Calculated properties

Crystal; Space group; Case; Theory; Seebeck coefficient α for a doping density of 1e+18/cm³ at 600 K [μV/K]; Seebeck coefficient α for a doping density of 1e+19/cm³ at 600 K [μV/K]; Seebeck coefficient α for a doping density of 1e+20/cm³ at 600 K [μV/K]; Seebeck coefficient α for a doping density of 1e+21/cm³ at 600 K [μV/K]
NaBH4; P42/nmc; holes; r²SCAN+SOC; 783; 585; 388; 206